CsTlRe2O8 [P-3m1]; r2SCAN+rVV10; electrons per atom (filled shells, Cs 5p): 6.0; band centre from the valence band top (filled shells, Cs 5p): -5.70 eV; electrons per atom (filled shells, Tl 6s): 1.9; band centre from the valence band top (filled shells, Tl 6s): -1.61 eV; electrons per atom (filled shells, Tl 6p): 0.4; band centre from the valence band top (filled shells, Tl 6p): -3.61 eV
Ti4FeGe3 [I4/mcm]; r2SCAN meta-GGA; largest spin moment within a sphere: 2.78 μB